## Li2ZnSb in F-43m
r2SCAN results
volume: 18.8 Å3/atom

## scheelite-type YVO4 in I41/a
r2SCAN, for its lowest face results
surface energy γ: 0.84 J m-2
ionisation energy (IE) for this crystal face: 7.57 eV

## ZrO2: monoclinic ZrO2 with 2 Al and 1 O added, and 2 Zr removed, in charge state −1, structure eb7a87
r2SCAN results
ΔE vs. initial structure: -1.04 eV

## Cu2P2Cl in P21/c
HSE06 results
theoretical bandgap energy: 1.61 eV